{"formula": "gas-phase abstraction process Al(CH₃CH(CH₃)O)(CH₃)₂ + F → Al(CH₃CH(CH₂)O)(CH₃)₂ + HF", "xc": "ωB97X-D3(BJ)", "molar reaction entropy Δ_rS at T = 298 K and p = 1 bar [J/(mol K)]": 15.4, "ZPE correction to ΔH_rxn [kJ mol⁻¹]": -14.6}
{"formula": "gas-phase ligand exchange Ti(N(CH3)2)2Cl2 + SiH2Cl2 → Ti(N(CH3)2)Cl3 + SiH2ClN(CH3)2", "xc": "ωB97X-D3(BJ)", "molar reaction entropy Δ_rS at T = 298 K and p = 1 bar [J/(mol K)]": 2.9, "ZPE correction to ΔH_rxn [kJ mol⁻¹]": 2.1}
{"formula": "vapor-phase ligand metathesis of SiH₂I₂ with Al(C₂H₅)₃ giving SiH₂ICH₂CH₃ and Al(C₂H₅)₂I", "xc": "ωB97X-D3(BJ)", "molar reaction entropy Δ_rS at T = 298 K and p = 1 bar [J/(mol K)]": 6.0, "ZPE correction to ΔH_rxn [kJ mol⁻¹]": 5.0}
{"formula": "vapor-phase ligand metathesis of Pt(CH₂CHCH₂)₂ with Si₂H₆ giving PtH(CH₂CHCH₂) and CH₂CHCH₂SiH₂SiH₃", "xc": "ωB97X-D3(BJ)", "molar reaction entropy Δ_rS at T = 298 K and p = 1 bar [J/(mol K)]": 54.0, "ZPE correction to ΔH_rxn [kJ mol⁻¹]": -1.6}
{"formula": "the gas-phase reaction Sc(SiH3)3 → Sc(SiH3)2 + SiH3", "xc": "PBE0-D3(BJ)", "remark": "not checked against measurements", "ΔS of reaction at T = 298 K and p = 1 bar [J/(mol K)]": 149}
{"formula": "vapor-phase ligand metathesis of TaHI₄ with SiH₄ giving TaH₂I₃ and SiH₃I", "xc": "ωB97X-D3(BJ)", "molar reaction entropy Δ_rS at T = 298 K and p = 1 bar [J/(mol K)]": 24.9, "ZPE correction to ΔH_rxn [kJ mol⁻¹]": 1.9}
{"formula": "vapor-phase ligand metathesis of WO₂Cl₂ with SiH₂Cl₂ giving WH(O)₂Cl and SiHCl₃", "xc": "ωB97X-D3(BJ)", "molar reaction entropy Δ_rS at T = 298 K and p = 1 bar [J/(mol K)]": 4.3, "ZPE correction to ΔH_rxn [kJ mol⁻¹]": -1.3}
{"formula": "gas-phase ligand exchange Ru(acac)2(CO)2 + Al(CH3)2Cl → Ru(acac)Cl(CO)2 + Al(acac)(CH3)2", "case": "acac: acetylacetonate", "xc": "ωB97X-D3(BJ)", "molar reaction entropy Δ_rS at T = 298 K and p = 1 bar [J/(mol K)]": 14.6, "ZPE correction to ΔH_rxn [kJ mol⁻¹]": -0.8}